DFT results

Compound	Space group	Case	Method	Remark	Result
Mo(110), with half a layer of O in threefold hollows (2×1)	-	tetrakis(dimethylamido)hafnium adsorbed, 1.12 nm² cell	rev-vdW-DF2//r2SCAN+rVV10	not checked against measurements; the adsorbed molecule has a nearly broken bond	energy change on adsorption of the intact molecule (negative if bound) -2.77 eV
gas-phase dissociative ionization e⁻ + acnac → CH3NCCHC(O)CH3 + CH3⁺ + 2 e⁻	-	parent molecule: the neutral radical of the 4-methylamino-3-penten-2-onato ligand	PBE0-D3(BJ)//ωB97X-D3(BJ)	not checked against measurements	thermochemical threshold Eth(0 K) 11.68 eV
Fe diffusion along the Σ5 (210)[001] symmetric tilt grain boundary in fcc Cu	-	-	GGA-PBEsol	the same calculation in r2SCAN missed its lab check; may depend on the cell's width	activation energy Q for diffusion parallel to [001], incl. any defect formation 0.86 eV; activation energy Q for diffusion parallel to [12̄0], incl. any defect formation 0.87 eV; activation energy in the easiest direction minus the bulk value -1.31 eV; activation enthalpy of s·δ·Dgb relative to volume diffusion, lowest-energy direction -1.34 eV
Hf₀.₅Zr₀.₅O₂:Sr (Pca2₁, 3.12% cation-site substitution, 1.56% of O sites vacant for charge balance)	-	ε_biax = -3%, (001) film, one Zr₁₆Hf₁₅SrO₆₃ SQS, monodomain, axes: 1 long, 3 along P (P = 0 in fluorite)	r2SCAN+rVV10	not checked against measurements	piezoelectric stress coefficient e31 -0.53 C/m²; piezoelectric stress coefficient e32 -2.01 C/m²; piezoelectric stress coefficient e15 0.02 C/m²; piezoelectric stress coefficient e24 0.78 C/m²
gas-phase dissociative ionization e⁻ + MeSO3H → CH3SO3⁺ (rearranged) + H + 2 e⁻	-	parent molecule: methanesulfonic acid	ωB97M-V//ωB97X-D3(BJ)	not checked against measurements	thermochemical threshold Eth(0 K) 13.17 eV
beta-silicon carbide	-	O_{C}, +2 charge state, 1 × 10²⁰ defects per cm³, excluding phonon scattering by free carriers	r2SCAN + T-matrix and Boltzmann transport	this method missed its lab check on dopants that give free carriers; the defect's scattering is probably a little low; may not be converged in the phonon mesh	relative decrease in lattice thermal conductivity κL at 300 K 42 %; thermal resistivity increment ΔW (300 K) 1.4 m K/kW
a-InGaZnO₄ (low density, 5.53 g/cc)	-	Zn atom (bonded to 4 O; 3.00 Å from the defect) at an O vacancy (charge +2; the missing O was bonded to 3 In and 1 Ga; nearest metals In at 1.7 Å, Ga at 2.5 Å, In at 2.5 Å, In at 2.6 Å and Zn at 3.0 Å)	r²SCAN	such values missed their lab check; a learned potential made the glass; includes a lasting rearrangement of the glass	nuclear quadrupole coupling constant C_Q of ⁶⁷Zn -19.0 MHz; EFG tensor asymmetry 0.82
Al (aluminum)	No. 225	intrinsic SF on (111), εxx = εyy = −2%, with x and y in the plane	r²SCAN	not checked against measurements	planar fault energy 162 mJ/m²
amorphous In-Ga-Zn oxide (In:Ga:Zn = 1:1:4)	-	O atom (bonded to 1 Ga and 2 Zn; 2.73 Å from the defect) at an O vacancy holding two H (charge +2; as one H on metal and a hydroxyl; the missing O was bonded to 4 Zn; nearest metals Zn at 2.0 Å, Zn at 2.3 Å, Zn at 2.3 Å, Zn at 2.3 Å and Zn at 3.5 Å)	r²SCAN	such values missed their lab check; a learned potential made the glass	¹⁷O quadrupolar coupling constant C_Q 4.76 MHz; EFG tensor asymmetry 0.59
gaseous SiH(SiH3)2⁺	-	singlet, cation of: hydridobis(silyl)silicon	ωB97X-D3(BJ)	-	centre-to-ligand Si–H distance 1.481 Å; Si-Si distance (center to ligand) 2.350 Å; H-Si-Si angle (at the central atom) 114 degrees; Si-Si-Si angle (at the central atom) 131 degrees
indium zinc oxide (amorphous, 1 In per 5 Zn)	-	Zn atom (bonded to 4 O at 1.87 to 2.08 Å), pristine, quenched model 1	r²SCAN	such values missed their lab check; a learned potential made the glass	nuclear quadrupole coupling constant C_Q of ⁶⁷Zn 26.6 MHz; EFG tensor asymmetry 0.18
C dangling bond (backed by three Si) with added OH near the interface of SiO2 on the polar faces of 4H-SiC	-	4H-SiC(0001̄) C-face/SiO₂, interface no. 2, 1.0 Å on the semiconductor side	HSE	one site in one model; the site was built around H, so may be tight; a lower structure may be missing; not checked against measurements	binding energy (positive if bound) relative to a free OH radical, charge 0 before and after 3.00 eV; binding energy (positive if bound) relative to a free OH radical (Fermi level at the VBM of 4H-SiC) 3.00 eV; binding energy (positive if bound) relative to a free OH radical (Fermi level at mid-gap of 4H-SiC) 3.00 eV; binding energy (positive if bound) relative to a free OH radical (Fermi level at the CBM of 4H-SiC) 1.63 eV
(0001) face of beta-Si₃N₄ carrying 6.0 NH₂ and 6.0 NH groups per square nanometer	-	etch step (*N)2(*NH)Sn(NH2) + HF(g) + H2O(g) → (*N)2(*NH)SnF + H2O(g) + NH3(g) (HF replacing NH2, with H2O as the proton's relay; Sn in place of the reacting Si atom), 1.50 nm² slab model	transition-state theory on HSE06-D3(BJ)//r2SCAN+rVV10	r2SCAN+rVV10 missed its lab check on barriers; the products lie above the transition state	log10 of the rate constant of crossing the barrier in s⁻¹ (from an intermediate, 25 °C) 5.4; log10 of the rate constant of crossing the barrier in s⁻¹ (from an intermediate, 250 °C) 8.5; log10 of the rate constant of crossing the barrier in s⁻¹ (from an intermediate, 600 °C) 10.2
the aqueous cleavage of the Si-N bond of Si(OH)3-N(SiH3)2 (a cluster model of silicon nitride) by H3PO4	-	3 further explicit waters, etchant at 1 mol/L, associative path	ωB97M-V/C-PCM//B3LYP-D4	this method missed its lab check	Gibbs free energy of the reactant complex relative to the separated reactants at 25 °C 34.9 kJ mol⁻¹; free energy of the Si–O bond-forming transition state TS1 relative to the isolated reactants at 25 °C 70.2 kJ mol⁻¹; ΔG of the adduct intermediate with respect to the separate reactants at 25 °C 26.4 kJ mol⁻¹; ΔG of TS2 vs. separated reactants (Si–N cleavage, 25 °C) 26.4 kJ mol⁻¹; ΔG(separated reactants → product complex) at 25 °C 1.7 kJ mol⁻¹
InF₃(s)	R-3c	etch reaction InF3(s) + 2 Hacac(g) → InF(acac)2(g) + 2 HF(g)	ωB97M-V//r2SCAN+rVV10	only r2SCAN+rVV10 has a lab check's verdict	overall reaction energy per atom removed 2.08 eV
sinoite (disilicon dinitride oxide)	-	Ge_{Si}, charge -1, spin 1/2, about C1 symmetry, nucleus: N with 2 Si at 1.66 to 1.67 Å and 1 Ge at 1.95 Å, 1.95 Å from the atom with the most spin	DD-PBE0 on HSE06 geometries	this charge is never the stable one	isotropic ¹⁴N hfcc 76.3 MHz; nitrogen-14 anisotropic hyperfine parameter (A∥ − a)/2 8.09 MHz; ¹⁴N nuclear quadrupole coupling constant -1.97 MHz; net unpaired spin inside the atomic Voronoi polyhedron 0.178 electrons